Computed values

orthorhombic AlAu(100) surface (Pnma), thickness t = 9.3 Å; DFT-r2SCAN; surface energy 1.2 J/m2
tetragonal SnRb2Br2Cl4 (I4/mmm); evGW0@r²SCAN; calculated band gap 4.9 eV
RhAsS (P213); DFT-HSE06; calculated band gap 2.0 eV; vs experimental value: RhAsS (phase not stated): band gap 1.2 eV
monoclinic CrLiGe2O6(010) surface (C2/c), thickness t = 8.5 Å; DFT-PBEsol; electron affinity 4.3 eV
trigonal Al2Mg2Se3Te2 (P-3m1); r²SCAN+D3(BJ); mean electron mass 0.32 m_e
tetragonal NbTa4 (I4/m), neutral tantalum on the niobium site, supercell of 25 atoms; DFT-HSE06; density of states within about 0.4 eV of the Fermi level 1.090 states/eV per atom
CdHg3ZnTe5 (Imm2), (100) surface, 4.5 Å film; DFT-PBEsol; electron affinity 3.6 eV
monoclinic Ti2ZrHfS8 (C2/m), isolated sheet, 1 ML; MACE-MPA-0+D3(BJ) (machine-learned potential); cleavage energy 0.4 J/m2
monoclinic Cd5Se2Te3 (Cm), substitutional iodine impurity at the selenium site, 1 out of 6; SevenNet-l3i5 (machine-learned potential); substitution energy 0.1 eV
rhombohedral Ga4InPSb4 (R3m); DFT-r2SCAN; lattice constant a 4.305 Å; lattice constant c 52.94 Å; density 5.345 g/cm³; mean distance to the nearest neighbour 2.615 Å; shortest distance between two atoms 2.551 Å
tetragonal Ni2PdFe2(100) surface (P4/mbm), thickness t = 13.5 Å; DFT-r2SCAN; work function 4.3 eV
trigonal YLaCN2O2 (P3m1), neutral vacancy on the lanthanum sublattice, supercell of 28 atoms; DFT-r2SCAN; mean outward shift of the defect site's first shell of neighbours 0.218 Å; largest shift of a host atom 0.310 Å
monoclinic GaZnCuSe3(010) surface (Cm), thickness t = 4.0 Å; r²SCAN+rVV10; electron affinity 3.4 eV
SC16 gallium(III) arsenide(001) surface (Pa-3), thickness t = 3.5 Å; DFT-HSE06; calculated band gap 2.4 eV; vs experimental value: bulk GaAs (cubic, F-43m): band gap 1.42 eV (direct)
cubic Sn4Ir4Ti4Li3Na (P-43m); SCAN+rVV10 (remark: doubtful: it includes the strain energy of another functional's geometry); energy of mixing from LiTiIrSn and NaTiIrSn in the F-43m structure 6.463 meV/atom
melilite-type CuBa2Ge2O7; DFT-r2SCAN; net moment 0.1 μB/atom